Calculated properties

Within r²SCAN, MgAg4Sn (C2/m) is found to have a plasma frequency of 6.37 eV, an rms band velocity at the Fermi level of 10.8 ×10⁵ m/s, a product of resistivity and mean free path of 13.7 ×10⁻¹⁶ Ω m², a ħω_p,min of 5.93 eV, a maximum plasma energy ħω_p of 6.71 eV and a ρ × λ (best axis) of 12.8 ×10⁻¹⁶ Ω m².
MgCo₅Al₄ (P4/mmm) was studied in r²SCAN, where its net magnetization equals 0.0 Bohr magnetons per atom.
Li2Ti2CoIrGe2 (P-4m2) was studied in r²SCAN shifted to the HSE06 gap, where its calculated E_onset − E_g equals 0.42 eV, its direct-transition absorption onset at α = 10 × 10⁴ cm⁻¹ equals 2.18 eV, its absorption coefficient at 589 nm from direct transitions equals 3.3 per μm and its ideal solar cell efficiency for a 0.5 μm thick absorber with direct absorption only equals 16.2 %.
InGaThCl₆ (P-31c) was studied in r²SCAN+rVV10, where its mean atoms-in-molecules (AIM) basin volume for In equals 31.9 Å^3, its mean atoms-in-molecules (AIM) basin volume for Ga equals 24.0 Å^3, its mean atoms-in-molecules (AIM) basin volume for Th equals 20.3 Å^3 and its mean atoms-in-molecules (AIM) basin volume for Cl equals 35.6 Å^3.
Within r²SCAN, La₄Cu₆MgS₁₀ (P-1) is found to have a formation energy from the elements of -1.5 eV/atom.
Within r²SCAN, ZnP3 (Pmmn) is found to have a Fermi-level density of states of 0.073 per eV per atom.
Mn₂Al₉ (P2₁/c) was studied in r²SCAN (remark: metallic, and in good metals electrons carry most of the heat), where its K/G equals 1.64, its longitudinal sound velocity equals 6.28 km/s, its transverse speed of sound equals 3.64 km/s, its v_m equals 4.04 km/s, its Θ_D equals 483 K and its κ_min equals 1.2 W/(m K).
Within r²SCAN, Sc₈MgC₅ (C2/m) is found to have a plasma frequency of 1.32 eV, an rms band velocity at the Fermi level of 1.63 ×10⁵ m/s, a product of resistivity and mean free path of 57.6 ×10⁻¹⁶ Ω m², a ħω_p,min of 0.78 eV, a maximum plasma energy ħω_p of 1.76 eV and a ρ × λ (best axis) of 37.2 ×10⁻¹⁶ Ω m².